## tetragonal Ca4SbAsO(110) slab (I4mm), top layer half a plane of Ca, then Ca2SbAsO, from the bulk band edges
DFT-r2SCAN results
ionization potential: 2.62 eV

## monoclinic dithallium tritelluride (Tl2Te3) (C2/c), (100) facet, top layer Te, then Tl, from the bulk band edges
r²SCAN+rVV10 results
ionization potential: 4.90 eV

## tetragonal copper magnesium tin selenide (Cu2MgSnSe4) (I-4), (110) facet, top layer Se, then CuSn, from the bulk band edges
DFT-HSE06 results
ionization potential: 5.44 eV

## monoclinic Ca2SnO2S2(001) slab (C2/m), top layer S, then Ca, from the bulk band edges
DFT-r2SCAN results
ionization potential: 5.11 eV

## orthorhombic platinum diselenide (PtSe2) (Pbca), (001) facet, top layer Se, then Pt, from the bulk band edges
DFT-HSE06 results
ionization potential: 5.48 eV

## ZrS3 (P21/m), (102) surface, ending in S over S, Zr, S, S, S and S, from the bulk band edges
r²SCAN+rVV10 results
ionization potential: 6.10 eV

## Ag2CdSiSe2S2 (C2), (100) surface, ending in half a plane of Ag over Se, from the bulk band edges
DFT-HSE06 results
ionization potential: 5.52 eV

## BaLa2In2O7 (P42/mnm), (101) surface, ending in LaO2 over InO, from the bulk band edges
DFT-HSE06 results
ionization potential: 4.39 eV